Compound; System; Theory; Remark; Result
gas-phase reaction Si(CH3)2(N(CH3)2)2 + SiH3NHSiH3 → Si(CH3)2(N(CH3)2)(N(SiH3)2) + HN(CH3)2; "second reactant: a molecular model of an imide bridge; surface modeled: silicon nitride"; ωB97X-D3(BJ); -; "interatomic distance R(H-N) of the newly created bond in the second product 1.01 Å; Mayer bond order of the new H-N bond in the second product 0.98"
transition state of the gas-phase reaction Ru(cyclo[CHCHCHCHN])(EtCp) + Si(NH2)4 → Ru(NHSi(NH2)3)(EtCp) + cyclo[CHCHCHCHNH]; "singlet path; second reactant: a molecular model of an amino group; surface modeled: silicon nitride"; ωB97X-D3(BJ); another of the model's groups binds in the highest saddle, which may lie too low; "H-N distance (forming bond) 1.21 Å; Mayer's bond order for the nascent hydrogen-nitrogen bond 0.55"
gas-phase reaction Ti(N(CH3)2)4 + Si(NH2)4 → Ti(NHSi(NH2)3)(N(CH3)2)3 + HN(CH3)2; "second reactant: a molecular model of an amino group; surface modeled: silicon nitride"; ωB97X-D3(BJ); -; "interatomic distance R(H-N) of the newly created bond in the second product 1.01 Å; Mayer bond order of the new H-N bond in the second product 0.98"
entrance-channel complex of the gas-phase RuOF4 + NH3 → Ru(NH2)(OH)F4 addition; total electron spin 0; ωB97X-D3(BJ); -; "distance between the H and N atoms whose bond is broken in the reaction 1.02 Å; H-N MBO (bond broken on reaction) 0.96; separation of the ruthenium and nitrogen atoms between which the reaction forms a bond 2.14 Å; bond order (Mayer) of the Ru–N bond formed on going from reactants to products 0.59; separation of the hydrogen and oxygen atoms between which the reaction forms a bond 2.52 Å; bond order (Mayer) of the H–O bond formed on going from reactants to products 0.00"
the transition state of the gas-phase reaction Ru(chd)(CO)2 + Si(NH2)4 → RuH(NHSi(NH2)3)(chd)(CO)2; "singlet path; second reactant: a molecular model of an amino group; surface modeled: silicon nitride; chd: 1,3-cyclohexadiene"; ωB97X-D3(BJ); -; "length of the H-N bond being cleaved 1.63 Å; breaking-bond H-N MBO 0.23; Ru-H distance (forming bond) 1.59 Å; Mayer's bond order for the nascent ruthenium-hydrogen bond 0.62; Ru-N distance (forming bond) 2.15 Å; Mayer's bond order for the nascent ruthenium-nitrogen bond 0.55"
gas-phase protolysis Ni(acac)2 + N2H4 → Ni(NH2NH)(acac) + Hacac; Hacac: acetylacetone (enol), acac: acetylacetonate; ωB97X-D3(BJ); -; "length of the reacting H–N bond in the second reactant 1.02 Å; Mayer bond order in reactant 2 of the H–N bond involved in the reaction 0.99"
reactant complex of the gas-phase reaction Mo(cyclo[CH2CHCHCHCHCHCH])(CO)2 + SiH3NHSiH3 → MoH(cyclo[CH2CHCHCHCHCHCH])(N(SiH3)2)(CO)2; "singlet; second reactant: a molecular model of an imide bridge; surface modeled: silicon nitride"; ωB97X-D3(BJ); -; "distance between the H and N atoms whose bond is broken in the reaction 1.01 Å; H-N MBO (bond broken on reaction) 0.91; separation of the molybdenum and hydrogen atoms between which the reaction forms a bond 4.53 Å; bond order (Mayer) of the Mo–H bond formed on going from reactants to products 0.00; separation of the molybdenum and nitrogen atoms between which the reaction forms a bond 3.64 Å; bond order (Mayer) of the Mo–N bond formed on going from reactants to products 0.00"
gas-phase MoO2Cl2 + NH3 → Mo(NH2O)(OH)Cl2 addition intermediate; singlet, whose only reacting bonds are the old H-N and the new N-O; ωB97X-D3(BJ); -; "distance between the H and N atoms whose bond is broken in the reaction 1.05 Å; H-N MBO (bond broken on reaction) 0.87; separation of the hydrogen and oxygen atoms between which the reaction forms a bond 3.78 Å; bond order (Mayer) of the H–O bond formed on going from reactants to products 0.00; separation of the nitrogen and oxygen atoms between which the reaction forms a bond 1.40 Å; bond order (Mayer) of the N–O bond formed on going from reactants to products 1.03"